DFT results

Task: estimate the r2SCAN meta-GGA result for O-site F neighboring a missing Si atom in α-quartz SiO2 (charge -1, C1 symmetry, local vibrational mode: the highest of 2, mainly a stretch of O-O, in a phonon gap) (remark: its lab check passed, but had no case like this).
Answer: harmonic vibrational wavenumber 995 cm⁻¹, ¹⁸O-labelled mode wavenumber in the harmonic approximation (label replacing the ¹⁶O of the defect) 976 cm⁻¹ and harmonic vibrational frequency with one ¹⁶O atom 1.48 Å from the defect's O replaced by ¹⁸O 971 cm⁻¹